Calculated properties

Task: estimate the PET-MAD-S 1.6 (machine-learned potential) result for PtCu2Sn2 (space group P-6m2).
Answer: polycrystalline shear modulus in the Voigt-Reuss-Hill approximation 29.72 GPa, Hill-averaged Young's modulus 82.16 GPa, elastic stiffness coefficient c11 170.0 GPa, elastic stiffness coefficient c12 125.7 GPa, elastic stiffness coefficient c13 60.54 GPa and elastic stiffness coefficient c33 213.2 GPa

Task: estimate the PET-MAD-S 1.6 (machine-learned potential) result for TiNb2C2 (space group Immm).
Answer: polycrystalline shear modulus in the Voigt-Reuss-Hill approximation 131.8 GPa, Hill-averaged Young's modulus 322.9 GPa, Voigt-Reuss-Hill Poisson ratio ν_VRH 0.225, longitudinal sound velocity vl (polycrystalline) 7.450 km/s, shear sound speed (polycrystalline) 4.441 km/s and Debye temperature derived from elastic moduli 625.6 K